Computed values

DFT (PBEsol) predicts that an isolated sheet of AuBr (uniaxially strained in-plane by +1.5%, normal to a shortest lattice vector) has an ionization energy of 5.27 eV.
HSE06 hybrid DFT gives an isolated sheet of HfSSe (remark: doubtful) an ionization energy of 6.19 eV.
r2SCAN meta-GGA predicts that an isolated sheet of ordered W0.5Mo0.5Se1.5Te0.5 (uniaxially strained in-plane by -0.75%, normal to a shortest lattice vector) (remark: doubtful) has an ionization energy of 5.47 eV.
HSE06@PBE predicts that an isolated sheet of Sb2AsPSe8 has an ionization energy of 5.64 eV.
HSEsol gives an isolated sheet of ordered SnPtS2Te1.5Se0.5 (remark: doubtful: the step to a band edge, which was taken from another method's bands, may not hold here) an ionization energy of 4.99 eV.
PBEsol+SOC gives an isolated sheet of Sc2SeTe2 (remark: doubtful) an ionization energy of 5.05 eV.
DFT (PBE) gives an isolated sheet of Sb2SeTe2 (in-plane εxx = εyy = +0.5%) an ionization energy of 5.06 eV.
LAK gives an isolated sheet of ordered Hf0.5Zr0.5S2 (in-plane εxx = εyy = +2%) an ionization energy of 6.96 eV.
PBE+SOC gives a sheet of SnCdO2 (remark: doubtful) an ionization energy of 3.50 eV.
DFT-LDA predicts that an isolated sheet of HfS2 has an ionization energy of 6.41 eV.
HSE06 hybrid DFT gives an isolated sheet of CdCl2 an ionization energy of 8.85 eV.
DFT-LDA gives a sheet of TlGaS2 (+2% biaxial strain in its plane) (remark: doubtful) an ionization energy of 6.81 eV.
DFT (PBE) gives an isolated sheet of GeSSe (in-plane εxx = εyy = +2%) (remark: doubtful) an ionization energy of 6.30 eV.
r²SCAN+rVV10+SOC predicts that a sheet of MoSe2 has an ionization energy of 5.48 eV.
PW91 gives an isolated sheet of NaBiCl4 an ionization energy of 7.65 eV.
PBE+D3(BJ) predicts that an isolated sheet of GaSe has an ionization energy of 5.86 eV.
DFT (PBEsol) predicts that an isolated sheet of GeSb2Se4 (remark: doubtful) has an ionization energy of 5.55 eV.
DFT (PBEsol) gives an isolated sheet of ordered HfS0.5Se1.5 (in-plane εxx = εyy = +1.5%) an ionization energy of 5.93 eV.
DFT (PBE) gives an isolated sheet of ordered Sn0.5Ge0.5O2 an ionization energy of 8.42 eV.
DFT (PBE) predicts that an isolated sheet of GeSe (fixed GeS cell) (remark: doubtful: it relaxed to a cell whose proportions differ from the given one's by over 8%) has an ionization energy of 4.09 eV.
DFT (PBEsol) predicts that an isolated sheet of GaGe2SbS5 (fixed ScGe2SbS5 cell) (remark: doubtful) has an ionization energy of 5.41 eV.
optB88-vdW predicts that an isolated sheet of GeSb2SeTe3 (in-plane εxx = εyy = +4%) (remark: doubtful) has an ionization energy of 4.94 eV.
PW91 gives an isolated sheet of H2MnO2 (in-plane εxx = εyy = +1%) an ionization energy of 2.17 eV.
DFT (PBE) predicts that an isolated sheet of InAlO3 (remark: doubtful) has an ionization energy of 7.87 eV.
DFT (PBE) predicts that an isolated sheet of GeSb2Te4 (remark: doubtful) has an ionization energy of 4.97 eV.
PW91 gives an isolated sheet of ZrSe2 an ionization energy of 5.68 eV.
HSEsol gives an isolated sheet of SnSSe (fixed PtSSe cell) an ionization energy of 6.41 eV.
HSEsol gives a sheet of Sn4S5Se3 (+1% uniaxial strain in its plane, at right angles to a shortest lattice vector, other dimensions held) (remark: doubtful) an ionization energy of 6.71 eV.
r2SCAN meta-GGA predicts that an isolated sheet of WSSe (remark: doubtful) has an ionization energy of 5.25 eV.
HSE06@PBE predicts that an isolated sheet of ordered In0.5Ga0.5Se (fixed InGaS2 cell) (remark: doubtful) has an ionization energy of 6.22 eV.
r2SCAN meta-GGA gives a sheet of Sb2Se2Te (+1.5% biaxial strain in its plane) an ionization energy of 5.74 eV.
HSEsol gives an isolated sheet of InScTe3 (remark: doubtful) an ionization energy of 5.34 eV.